Task: estimate the HSE result for the neutral point defect v_Sb in filled skutterudite Co4SnSb12 (34-atom cell).
Answer: density of states N(E) averaged over approximately E_F ± 0.4 eV 0.141 states/eV per atom

Q: What does r²SCAN give for the neutral point defect W_Mo in TaW2Mo (Imm2) (36-atom cell)?
A: The density of states N(E) averaged over approximately E_F ± 0.4 eV is 0.394 states/eV per atom.

Q: What does MS-B86bl give for the point defect Bi_Sb in InAlPSb (P3m1) (11.1% Bi)?
A: The density of states N(E) averaged over approximately E_F ± 0.4 eV is 0.091 states/eV per atom.

Task: estimate the r²SCAN result for MnAl5 (P21/m).
Answer: density of states N(E) averaged over approximately E_F ± 0.4 eV 0.496 states/eV per atom

Task: estimate the HISS result for the neutral point defect v_Ag (site 2 of 3) in Ag5Al (Cmmm) (36-atom cell).
Answer: density of states N(E) averaged over approximately E_F ± 0.4 eV 0.248 states/eV per atom

Task: estimate the r2SCAN+SOC result for a neutral Ta interstitial in TaNb4VC3 (P3m1) (36-atom cell).
Answer: density of states N(E) averaged over approximately E_F ± 0.4 eV 0.466 states/eV per atom

Task: estimate the N12 result for TaW7 (P-4m2).
Answer: density of states N(E) averaged over approximately E_F ± 0.4 eV 0.527 states/eV per atom

Task: estimate the MS-PBEl result for the point defect Au_Ag in K3Ag2F7 (Ccce) (1 in 4).
Answer: density of states N(E) averaged over approximately E_F ± 0.4 eV 0.236 states/eV per atom

Q: What does r²SCAN give for the point defect Ni_Zn (site 3 of 3) in MgLa2Zn4Si3 (P-4m2) (6.25% Ni)?
A: The density of states N(E) averaged over approximately E_F ± 0.4 eV is 0.255 states/eV per atom.

Q: What does r²SCAN give for the point defect Lu_U in uranium trisilicide (USi3) (Pm-3m) (1 in 8)?
A: The density of states N(E) averaged over approximately E_F ± 0.4 eV is 0.689 states/eV per atom.

Q: What does r²SCAN give for the neutral point defect Sb_Sn in CaSn2Sb (P4/mmm) (32-atom cell)?
A: The density of states N(E) averaged over approximately E_F ± 0.4 eV is 0.467 states/eV per atom.

Q: What does HSE give for Zn substituting for Ni in TiNiAg (I4mm) (1 in 9)?
A: The density of states N(E) averaged over approximately E_F ± 0.4 eV is 0.303 states/eV per atom.

Task: estimate the optB88-vdW result for TaNb2Mo3 (Pmma).
Answer: density of states N(E) averaged over approximately E_F ± 0.4 eV 0.731 states/eV per atom

Task: estimate the HSE result for aluminum antimonide (AlSb) (Cmcm).
Answer: density of states N(E) averaged over approximately E_F ± 0.4 eV 0.259 states/eV per atom

Task: estimate the optB88-vdW result for Y2Sc4Sn3O2 (I4/mmm).
Answer: density of states N(E) averaged over approximately E_F ± 0.4 eV 0.548 states/eV per atom

Q: What does GGA-PBEsol give for the point defect Al_Sn in La6Sn2NO (Fm-3m) (1 in 8)?
A: The density of states N(E) averaged over approximately E_F ± 0.4 eV is 0.729 states/eV per atom.

Q: What does GGA-PBEsol give for the point defect N_O (site 11 of 12) in Fe9Al15O32 (C2/m) (1 in 32) (remark: not the ground state)?
A: The density of states N(E) averaged over approximately E_F ± 0.4 eV is 0.429 states/eV per atom, the spin polarization P close to the Fermi level is -96.84 %, the total magnetization of the cell is 38 μ_B and the largest atomic spin magnetic moment is 3.557 μ_B.

Q: What does LDA give for the point defect Pd_Rh (next to 4 Mg, 6 Rh and 4 Ti) in MgTi2Rh3 (P4/mmm) (1 in 12)?
A: The density of states N(E) averaged over approximately E_F ± 0.4 eV is 0.856 states/eV per atom.

Task: estimate the r2SCAN+SOC result for the point defect Ti_V in Hf2VN3 (P-3m1) (1 in 4) (remark: doubtful).
Answer: density of states N(E) averaged over approximately E_F ± 0.4 eV 0.432 states/eV per atom

Task: estimate the r2SCAN+SOC result for a neutral Ga-on-Ti antisite (next to 2 Ga, 4 Ir and 8 Ti) in Ti5IrGa2 (I4/mmm) (32-atom cell).
Answer: density of states N(E) averaged over approximately E_F ± 0.4 eV 0.786 states/eV per atom

Task: estimate the r2SCAN+rVV10 result for the neutral point defect H_i in Al3BN2P2 (P3m1) (32-atom cell).
Answer: density of states N(E) averaged over approximately E_F ± 0.4 eV 0.051 states/eV per atom

Task: estimate the WC result for Ge5Si2C (Cmm2).
Answer: density of states N(E) averaged over approximately E_F ± 0.4 eV 0.111 states/eV per atom

Q: What does HSEsol give for As substituting for P in TaRhP (Pnma) (1 in 8)?
A: The density of states N(E) averaged over approximately E_F ± 0.4 eV is 0.372 states/eV per atom.

Task: estimate the r²SCAN result for Ca substituting for Ba in BaMgSnAs2 (Cc) (1 in 6).
Answer: density of states N(E) averaged over approximately E_F ± 0.4 eV 0.118 states/eV per atom